First-principles data

| crystal | space group | functional | result | experimental value |
|---|---|---|---|---|
| Na2Sc2TeS6 | C2/m, no. 12 | r2SCAN shifted to the HSE06 gap | long-wavelength refractive index 2.68; electronic part of the relative permittivity (ε_el) 7.18; optical constant n at 589 nm 3.01; long-wavelength birefringence 0.370; birefringence value (Δn) at λ = 589 nm 0.582; reciprocal dispersive power 5.1 | - |
| RbNp(PO4)2 | C2/m, no. 12 | r2SCAN shifted to the HSE06 gap | long-wavelength refractive index 1.72; electronic part of the relative permittivity (ε_el) 2.95; optical constant n at 589 nm 1.76; long-wavelength birefringence 0.046; birefringence value (Δn) at λ = 589 nm 0.059; reciprocal dispersive power 19 | - |
| manganic phosphate (MnPO4) | Pnma, no. 62 | r2SCAN+U shifted to the HSE06 gap | long-wavelength refractive index 1.93; electronic part of the relative permittivity (ε_el) 3.71; optical constant n at 589 nm 2.02; long-wavelength birefringence 0.068; birefringence value (Δn) at λ = 589 nm 0.098; direct-transition absorption onset at α = 1 × 10⁴ cm⁻¹ 2.68 eV | refractive index 1.92 (purpurite, single crystal, at 589 nm, greatest principal value), size of the birefringence 0.07 (purpurite, at 589 nm) |
| PbPa2NpO8 | I-4m2 | r2SCAN shifted to the HSE06 gap | long-wavelength refractive index 2.36; electronic part of the relative permittivity (ε_el) 5.55; optical constant n at 589 nm 2.49; long-wavelength birefringence 0.010; birefringence value (Δn) at λ = 589 nm 0.002; direct-transition absorption onset at α = 1 × 10⁴ cm⁻¹ 2.61 eV | - |
| aluminum orthovanadate (AlVO4) | Cmcm, no. 63 | r2SCAN shifted to the HSE06 gap | long-wavelength refractive index 2.05; electronic part of the relative permittivity (ε_el) 4.18; optical constant n at 589 nm 2.10; long-wavelength birefringence 0.085; birefringence value (Δn) at λ = 589 nm 0.086; reciprocal dispersive power 26 | - |
| ordered GeBr1.5Cl0.5 | C2/m, no. 12 | r2SCAN+rVV10 shifted to the HSE06 gap | long-wavelength refractive index 2.25; electronic part of the relative permittivity (ε_el) 5.08; optical constant n at 589 nm 2.38; long-wavelength birefringence 0.187; birefringence value (Δn) at λ = 589 nm 0.231; reciprocal dispersive power 14 | - |
| YbAsO4 | I41/amd | r2SCAN shifted to the HSE06 gap | long-wavelength refractive index 1.72; electronic part of the relative permittivity (ε_el) 2.97; optical constant n at 589 nm 1.74; long-wavelength birefringence 0.087; birefringence value (Δn) at λ = 589 nm 0.091; reciprocal dispersive power 78 | - |
| LiPdH2F8 | P-1 | r2SCAN+rVV10 shifted to the HSE06 gap | long-wavelength refractive index 2.10; electronic part of the relative permittivity (ε_el) 4.42; optical constant n at 589 nm 1.69; long-wavelength birefringence 0.700; birefringence value (Δn) at λ = 589 nm 1.939; direct-transition absorption onset at α = 1 × 10⁴ cm⁻¹ 1.70 eV | - |
| K6U2Mo4O21 | P-1, no. 2 | r2SCAN shifted to the HSE06 gap+SOC | long-wavelength refractive index 1.79; electronic part of the relative permittivity (ε_el) 3.20; optical constant n at 589 nm 1.83; long-wavelength birefringence 0.041; birefringence value (Δn) at λ = 589 nm 0.050; reciprocal dispersive power 29 | - |
| Rb2UO2Se2 | C2/m, no. 12 | r2SCAN shifted to the HSE06 gap+SOC | long-wavelength refractive index 2.14; electronic part of the relative permittivity (ε_el) 4.59; optical constant n at 589 nm 2.54; long-wavelength birefringence 0.436; birefringence value (Δn) at λ = 589 nm 1.036; direct-transition absorption onset at α = 1 × 10⁴ cm⁻¹ 2.09 eV | - |
| CuNbO3 | R-3c | r2SCAN shifted to the HSE06 gap | long-wavelength refractive index 2.99; electronic part of the relative permittivity (ε_el) 8.94; optical constant n at 589 nm 3.59; long-wavelength birefringence 0.039; birefringence value (Δn) at λ = 589 nm 0.880; direct-transition absorption onset at α = 1 × 10⁴ cm⁻¹ 1.57 eV | - |
| barium fluorotitanate (BaTiF6) | R-3m, no. 166 | r2SCAN shifted to the HSE06 gap | long-wavelength refractive index 1.59; electronic part of the relative permittivity (ε_el) 2.53; optical constant n at 589 nm 1.60; long-wavelength birefringence 0.028; birefringence value (Δn) at λ = 589 nm 0.029; reciprocal dispersive power 57 | - |
| C10H16Cu3N10Zn | P-1, no. 2 | r2SCAN+rVV10 shifted to the HSE06 gap | long-wavelength refractive index 1.70; electronic part of the relative permittivity (ε_el) 2.88; optical constant n at 589 nm 1.72; long-wavelength birefringence 0.076; birefringence value (Δn) at λ = 589 nm 0.079; reciprocal dispersive power 36 | - |
| C18H24N6O6S2 | P-1, no. 2 | r2SCAN+rVV10 shifted to the HSE06 gap | long-wavelength refractive index 1.74; electronic part of the relative permittivity (ε_el) 3.01; optical constant n at 589 nm 1.78; long-wavelength birefringence 0.220; birefringence value (Δn) at λ = 589 nm 0.273; reciprocal dispersive power 19 | - |
| K2CoSnO4 | I-4 | r2SCAN+U shifted to the HSE06 gap | long-wavelength refractive index 1.79; electronic part of the relative permittivity (ε_el) 3.20; optical constant n at 589 nm 1.84; long-wavelength birefringence 0.035; birefringence value (Δn) at λ = 589 nm 0.026; direct-transition absorption onset at α = 1 × 10⁴ cm⁻¹ 2.96 eV | - |
| Na3CeBr6 | R3, no. 146 | r2SCAN+U shifted to the HSE06 gap | long-wavelength refractive index 1.63; electronic part of the relative permittivity (ε_el) 2.66; optical constant n at 589 nm 1.65; long-wavelength birefringence 0.002; birefringence value (Δn) at λ = 589 nm 0.002; reciprocal dispersive power 50 | - |